When the (112̄0) surface plane of FeCoNi₃ (R3m) (8.6-Å-thick slab) is calculated with PBEsol, the E_surf is 2.74 J/m².
We ran HSE06 on the (112̄0) surface plane of Ti₃VCN₃ (R3m) (5.9-Å-thick slab) (remark: doubtful: it includes the strain energy of another functional's geometry) and found that its E_surf is 3.00 J/m².
When the (101̄0) surface plane of CaSn₂Te₃ (P3̄m1) (15.4-Å-thick slab) is calculated with r2SCAN+rVV10, the E_surf is 0.51 J/m².
When the (101̄1) surface plane of Hf₂CN₄ (P3̄m1) (11.3-Å-thick slab) is calculated with PBEsol, the E_surf is 1.00 J/m².
When the (100) surface plane of IrPdGe₂ (Pmn2₁) (7.3-Å-thick slab) is calculated with SevenNet-l3i5 (machine-learned potential), the E_surf is 0.86 J/m².
We ran r²SCAN on the (110) surface plane of HfTiSe₄ (Imma) (12.9-Å-thick slab) and found that its E_surf is 0.44 J/m².
We ran r²SCAN on the (100) surface plane of Mg₂Rh₃In (Cmmm) (11.0-Å-thick slab) and found that its E_surf is 1.72 J/m².
When the (11-20) surface of Ti4AuC2As (P-6m2) (7.7 Å film) is calculated with rMS-RPBEl (remark: doubtful: it includes the strain energy of another functional's geometry), the E_surf is 1.96 J/m².
We ran r2SCAN+D3(BJ)-ATM on the (001) surface of PdGa (P213) (12.2 Å film) (remark: doubtful: it includes the strain energy of another functional's geometry) and found that its E_surf is 1.40 J/m².
When the (100) surface plane of K₂HOBr (P2₁/m) (6.3-Å-thick slab) is calculated with r²SCAN, the E_surf is 0.22 J/m².
We ran TM on the (010) surface plane of Bi₂Te₂Se (P2₁/m) (8.7-Å-thick slab) (remark: doubtful: it includes the strain energy of another functional's geometry) and found that its E_surf is 0.34 J/m².
We ran WC on the (100) surface plane of MgZr₂Sn (I4/mmm) (4.3-Å-thick slab) (remark: doubtful: it includes the strain energy of another functional's geometry) and found that its E_surf is 1.51 J/m².
We ran MS-B86bl on the (100) surface plane of ZrIn₃ (I4/mmm) (6.3-Å-thick slab) (remark: doubtful: it includes the strain energy of another functional's geometry) and found that its E_surf is 1.17 J/m².
We ran PBEsol on the (100) surface plane of In₂GaAl₂Sb₅ (I4̄m2) (4.5-Å-thick slab) and found that its E_surf is 0.46 J/m².
When the (110) surface plane of MgAu₂Bi (P4/mmm) (7.3-Å-thick slab) is calculated with PET-OMat-S (machine-learned potential), the E_surf is 0.51 J/m².
We ran HISS on the (112̄0) surface plane of Ba₂CaAu (R3m) (8.9-Å-thick slab) (remark: doubtful: it includes the strain energy of another functional's geometry) and found that its E_surf is 0.37 J/m².
When the (101̄0) surface plane of TiCoGe (P6₃mc) (13.7-Å-thick slab) is calculated with vdW-DF3-opt1 (remark: doubtful: it includes the strain energy of another functional's geometry), the E_surf is 2.58 J/m².
When the (100) surface plane of CaZnP (C2/m) (9.6-Å-thick slab) is calculated with r²SCAN, the E_surf is 1.08 J/m².
We ran PBEsol on the (110) surface of ScHfP2 (I41/amd) (5.5 Å film) and found that its E_surf is 1.85 J/m².
When the (110) surface of AuZn4Ga (P4/mmm) (7.3 Å film) is calculated with HISS (remark: doubtful: it includes the strain energy of another functional's geometry), the E_surf is 0.47 J/m².
We ran WC on the (11-20) surface of Co3Ag (P-6m2) (5.2 Å film) (remark: doubtful: it includes the strain energy of another functional's geometry) and found that its E_surf is 2.50 J/m².
When the (110) surface of Nb10C7 (C2/m) (9.7 Å film) is calculated with HSE06 (remark: doubtful: it includes the strain energy of another functional's geometry), the E_surf is 3.81 J/m².
We ran BEEF-vdW on the (010) surface of Ni2AuAgSn4 (C2/m) (6.1 Å film) (remark: doubtful: it includes the strain energy of another functional's geometry) and found that its E_surf is 0.85 J/m².
We ran SevenNet-l3i5 (machine-learned potential) on the (101) surface plane of VMo₄Si₃ (I4/mcm) (10.7-Å-thick slab) and found that its E_surf is 2.29 J/m².